First-principles data

crystal, case, functional, remark, result
B2 NiAl, "(111)-oriented single crystal, current in the (111) plane at 90° to [10-1], completely diffuse boundary scattering at the surfaces", r²SCAN + a Boltzmann size-effect model, not checked against measurements; its bulk resistivity comes from a calculation that missed its lab check, resistivity at 295 K for a film thickness of 5 nm 13.8 μΩ cm; resistivity at 295 K for a film thickness of 10 nm 9.67 μΩ cm; resistivity at 295 K for a film thickness of 20 nm 7.50 μΩ cm
uncovered Pt(111) substrate, "one impact of a neutral 14.3 eV Xe atom, angle to normal: 45°, impact parameters: 0.70 Å and 1.57 Å (two top-layer Pt atoms), slab temperature: 0 K, depth origin: topmost host atom, positive downward", r²SCAN molecular dynamics, "one trajectory, not a mean", kinetic energy of the impinging particle at a simulation time of 1.3 fs 14.36 eV; kinetic energy of the impinging particle at a simulation time of 16.5 fs 14.39 eV; kinetic energy of the impinging particle at a simulation time of 30.6 fs 14.41 eV; kinetic energy of the impinging particle at a simulation time of 44.8 fs 14.27 eV; kinetic energy of the impinging particle at a simulation time of 59 fs 13.71 eV; kinetic energy of the impinging particle at a simulation time of 73.8 fs 12.23 eV
gas-phase dissociative electron attachment e⁻ + Se(OH)(OMe) → Se(OH) + OCH3⁻, -, r²SCAN-D4//ωB97X-D3(BJ), not checked against measurements, minimum energy thermochemically required for the reaction at 0 K 0.87 eV
the Al-terminated θ-CuAl2(110) / 7 atomic planes of Ti-terminated rock-salt TiN(111) / Al-terminated θ-CuAl2(110) junction, "listed from the bottom up, matched at 7:19:7 surface cells, strained by up to 1.8%, each crystal's close-packed rows turned from the last one's by 10° then 10°", RPBE, the same calculation in r2SCAN missed its lab check; an idealized interface, work of adhesion between the TiN and the upper CuAl2 2.61 J/m²
"t-HfO2 (110) slab in vacuum (P42/nmc, 2 cation layers)", "3.6 × 3.6 × 5.2 Å cell setting, bare surfaces, lateral lattice parameters relaxed under symmetry constraints, areas from the unrelaxed slab", r²SCAN+rVV10, not checked against measurements, E(parent bulk) − E(monoclinic P21/c bulk) 127.8 meV per cation
Si dangling bond (backed by three Si) near the interface of HfO2/nitrided SiO2 on Si(001), "depth 1.1 Å in the Si, upper (001) face against SiO2, interface 1", hybrid DFT (HSE06), one site in one model; this method failed its lab check; includes rebonding, "vertical CTL (0 → -1) referenced to the Si VBM 1.28 eV; structural relaxation energy after vertical charging, q = 0 to q = -1 0.56 eV; mass-weighted distortion ΔQ (0/-1) 10.8 amu^½ Å"
Ru self-diffusion along the (10-11)[1-210] symmetric tilt grain boundary in hcp Ru, -, DFT (PBEsol), the same calculation in r2SCAN missed its lab check; may depend on the cell's width, activation energy in the easiest direction minus the bulk value -1.88 eV
"InGaZnO4 (amorphous, low density, 4.75 g/cm³)", "O atom (bonded to 3 In at 2.04 to 2.13 Å) (the lower in coupling of 2 such), pristine, quenched model 4", LAK on r²SCAN geometries, "such values missed their lab check; a learned potential made the glass; the sign means little, as η is near 1", ¹⁷O QCC (C_Q) -3.04 MHz
normal In-O bond near the interface of a-HfO2 on a-InGaZn4O7, "0.7 Å into the amorphous InGaZn4O7 from interface 2, total charge 0, reaction: among the atoms of In-O + HF, a step that breaks Ga-F, Zn-O, Zn-O, Zn-O, O-Hf, Hf-O, Hf-O and O-H and forms Zn-F, Zn-O, Zn-O, O-Hf, O-Hf, Hf-O, Hf-O and O-H", r²SCAN+rVV10, "one path at one site in one model; a more direct path may be much lower; an end point may not be fully relaxed; may include a change elsewhere in the stack; more than one step, with one saddle converged; not checked against measurements", "transition-state energy, E_TS, with the bare neutral site and HF in the gas phase as the energy zero -0.12 eV"
"breakup of surface-bound HN(CH3)2 into surface-bound N(CH3)2 and H fragments on (021)-oriented, Si-terminated C49 TiSi2 (crystal axes chosen so that a < c < b)", -, RPBE//rev-vdW-DF2, not checked against measurements, ΔE of reaction with adsorbates at infinite separation -0.11 eV
"amorphous multicomponent oxide with In, Ga and Zn cations in a mole ratio of 2:1:3", "O vacancy holding one H (charge 0; as H on metal; the missing O was bonded to 2 In and 2 Zn; nearest metals Zn at 1.9 Å, In at 2.0 Å, Zn at 2.0 Å, In at 2.5 Å and In at 3.5 Å)", hybrid DFT (HSE06), not checked against measurements; a learned potential made the glass; it may ionize in a larger cell, energy of charge state q minus the mean energy of states q−1 and q+1 (q is never stable when positive) 0.30 eV
OH-terminated α-cristobalite SiO2(101) with 4.9 single Si-OH groups per nm², "loss peak (mostly the antisymmetric Si-H stretch of SiH2 bonded to I and O) in the infrared difference spectrum (after less before, reacting groups only, field normal to the surface, 20 cm-1 line width) of the step O-SiH2I* + H2O → O-SiH2(OH)* + HI (earlier: SiH2I2 binds at O-H and loses I as HI), cell covering 1.6 square nanometres", r²SCAN+rVV10, such values missed their lab check in r2SCAN+rVV10; the product may have lower forms, harmonic vibrational frequency 2284 1/cm